amorphous InZnO_x (In/Zn = 1/3), In atom (bonded to 4 O; to 5 O without the defect; 2.09 Å from the defect) at an O vacancy holding one H (charge +1; as H on metal; the missing O was bonded to 3 In and 1 Zn; nearest metals Zn at 2.0 Å, In at 2.1 Å, In at 2.2 Å, In at 2.7 Å and Zn at 2.8 Å); HSE06 on r2SCAN geometries (remark: such values missed their lab check, which had only other elements; a learned potential made the glass); indium-115 quadrupolar coupling C_Q -307 MHz
wurtzite gallium mononitride, Fe(Ga)–V(N) center, charge +1, spin 5/2, about Cs symmetry, nucleus: Ga with 4 N at 1.94 to 1.95 Å, 3.19 Å from the atom with the most spin, mean of 2 alike; DD-PBE0 on HSE06 geometries; local spin population from Voronoi analysis 0.013 electrons